DFT results

With HSE06, we obtain for a (001) thin film of Sn6Pd4La (about 10 Å thick, orientation given in the ordered crystal's axes, with lead in place of the outermost tin) a computed band gap of 0.0 eV. Calculations on a (001) thin film of CeTeCl (~8 Å thick) with r²SCAN yield a computed band gap of 0.0 eV. With LDA, we obtain for WMoSTe3 [P21/m] a computed band gap of 0.5 eV. Calculations on AuAg2In [P-3m1] with HSE06 yield a computed band gap of 0.0 eV. Calculations on the (010) facet of orthorhombic NiPt3Co4 [Immm] (7.5 Å thick film) with HISS yield a computed band gap of 0.0 eV. With PBEsol, we obtain for the (001) surface of TiTa5W6 [Immm] (20.3 Å film) a computed band gap of 0.0 eV. With HSE03, we obtain for Nb6Mo5Ge [Immm] a computed band gap of 0.0 eV. Calculations on the (010) surface of Cd2ZnS2Te [Imm2] (8.4 Å film) with HSE12+SOC yield a computed band gap of 2.0 eV. Calculations on orthorhombic IrCoLa [Imma] with rMS-RPBEl yield a computed band gap of 0.0 eV. Calculations on monoclinic Ni4PtPdB2 [Pm] with r²SCAN yield a computed band gap of 0.0 eV. With HISS+SOC, we obtain for orthorhombic AgSbSe [Pnma] a computed band gap of 0.7 eV. With PBEsol, we obtain for the (10-11) facet of rhombohedral Pd2V2C [R-3m] (7.3 Å thick film) a computed band gap of 0.0 eV. Calculations on triclinic Ni4PdMn [P-1] with HSE06 yield a computed band gap of 0.0 eV. With HSEsol, we obtain for tetragonal Au2Y [I4/mmm] a computed band gap of 0.0 eV. Calculations on a (110) thin film of ZnAgAu2 (ca. 10 Å thick, outermost silver exchanged for cadmium) with r²SCAN yield a computed band gap of 0.0 eV. Calculations on a (100) thin film of TiSiSb (thickness ≈ 9 Å, indices referred to the ordered cell) with HSE06 yield a computed band gap of 0.0 eV. With PBEsol+DMFT, we obtain for PdNiSb4 [P21/c] a computed band gap of 0.0 eV. Calculations on the (010) facet of monoclinic SnPb4SSe4 [C2/m] (8.5 Å thick film) with HISS yield a computed band gap of 1.6 eV. Calculations on monoclinic In4BaSb2 [C2/m] with HSE06 yield a computed band gap of 0.0 eV. With PBEsol, we obtain for the (010) facet of monoclinic NbTaAsP [Cm] (6.7 Å thick film) a computed band gap of 0.0 eV. Calculations on tetragonal Pd2Mg4Ca [P4_2/mnm] with SCAN+rVV10 yield a computed band gap of 0.0 eV. Calculations on the (001) surface of ZrSnO4 [C2/c] (7.6 Å film) with HISS yield a computed band gap of 4.9 eV. Calculations on monoclinic WTaO4 [Cm] with HISS yield a computed band gap of 0.0 eV. With r²SCAN, we obtain for tetragonal IrCo3Fe2Ti6 [I4mm] (remark: doubtful) a computed band gap of 0.0 eV.